Compound, Symmetry, Case, Method, Result
Y3AgZn2 (101) surface, "P4/mmm, No. 123", 13.4 Å thick layer, r²SCAN, work function φ 3.39 eV
Co4Cu, "R-3m, No. 166", -, SevenNet-0 (machine-learned potential), c44 13.11 GPa; Poisson's ratio (Voigt–Reuss–Hill average) 0.420; longitudinal sound velocity v_l (polycrystalline) 5.453 km s⁻¹; shear sound speed (polycrystalline) 2.026 km s⁻¹; Debye temperature (elastic) 307.2 K
Ga7P4Sb3, "Cm, No. 8", "substitutional Si impurity at the Sb site (site 1 of 3), 1 out of 9", MACE-MPA-0 (machine-learned potential), substitution energy 0.20 eV
MnAl2 (010) surface, "Fddd, No. 70", 3.9 Å thick layer, HSE06, magnetic moment per atom 1.16 μB/atom
SiO2, "P212121, No. 19", "substitutional Pt impurity at the Si site (site 1 of 2), 6.25% Pt substitution", r²SCAN, mean dopant-site bond length (CN = 4) 1.896 angstrom; relative change in volume per atom 0.695 %
PtZnIn (110) surface, "F-43m, No. 216", 10.9 Å thick layer, r²SCAN, mean nearest-neighbour distance 2.617 angstrom; film thickness t from the outermost nuclear positions 9.025 angstrom; smallest interatomic separation 2.565 angstrom
Cr2Pd2AgAu3, "Fmmm, No. 69", -, r²SCAN, compression modulus 141 GPa
SrRuGe3 (11-20) surface, "P63/mmc, No. 194", 9.2 Å thick layer, PET-OMat-S (machine-learned potential), surface energy γ 0.86 J/m²